Calculations on a Hf vacancy adjacent to H in an interstitial position (V_{Hf}–H_{i}) in monoclinic hafnium oxide in P21/c (net spin 0 μB at charge -1 and 1 μB at charge -2, in a metastable form at charge -2) with r²SCAN (remark: one charge is never the lowest (negative U); one vibration describes it poorly; from an extrapolated curve; such barriers missed their lab check, and real ones can be far lower) yield a classical electron trapping barrier from configuration-coordinate potential energy curves, defect charge -1 before capture of 0.05 eV and a nonradiative electron capture barrier in the Marcus approximation, charge state -1 before capture of 0.00 eV. With HSE06, we obtain for substitutional C on the O site adjacent to an O vacancy (C_{O}–V_{O}) in corundum (alumina) (net spin 0 μB at charge +2 and 1 μB at charge +1, in a metastable form at charge +2) (remark: a lower electronic state was found; the carrier changes its orbital on the way; one vibration describes it poorly; such barriers missed their lab check, and real ones can be far lower) a classical barrier to hole trapping by the defect in charge state +1, from configuration-coordinate curves of 0.70 eV. Calculations on a substitutional Pt dopant adjacent to a substitutional Sn dopant (Pt_{Si}–Sn_{Si}) in Si (silicon) (net spin 0 μB at charge +2 and 1 μB at charge +1) with r²SCAN (remark: one charge would lose its carrier to a band; from an extrapolated curve; such barriers missed their lab check, and real ones can be far lower) yield a classical electron trapping barrier from configuration-coordinate potential energy curves, defect charge +2 before capture of 1.54 eV and a nonradiative electron capture barrier in the Marcus approximation, charge state +2 before capture of 1.38 eV. With HSE06, we obtain for substitutional C on the Si site adjacent to substitutional Ge on the Si site (C_{Si}–Ge_{Si}) in α-quartz silica in P3221 (net spin 1 μB at charge -1 and 0 μB at charge -2) (remark: one charge is never the lowest (negative U); the same atoms are lower as another defect; such barriers missed their lab check, and real ones can be far lower) a classical electron trapping barrier from configuration-coordinate potential energy curves, defect charge -1 before capture of 0.02 eV and a nonradiative electron capture barrier in the Marcus approximation, charge state -1 before capture of 0.02 eV.